Formula & Case & Theory & Remark & Result \\
\hline
MoI4 on Zn/Mo(110) at an Zn precoverage of 14.3 atoms/nm² & simulation cell of 1.12 nm² in the surface plane & RPBE//rev-vdW-DF2 & the same calculation in rev-vdW-DF2 missed its lab check on clean surfaces & chemisorption or physisorption energy (negative if bound) -0.84 eV \\
a Ga dangling bond (backed by three As) near the interface of Al2O3 on In0.5Ga0.5As(110) & 1.2 Å into the In0.5Ga0.5As from interface 1, the upper (110) face of In0.5Ga0.5As against Al2O3, total charge +1, reaction: Ga-H → bare Ga + H in a nearby bond & DFT-r2SCAN & one path at one site in one model; the bonds that change differ from those named; only H's modes are counted; not checked against measurements & forward-barrier shift from zero-point motion with hydrogen -0.066 eV; ΔE_ZPE‡ (forward, D) -0.047 eV; ZPE correction to the reverse activation energy (H) -0.066 eV; ΔE_ZPE,rev (D) -0.047 eV; reaction-energy shift from zero-point motion for ¹H 0.000 eV; ΔZPE of reaction for D 0.000 eV \\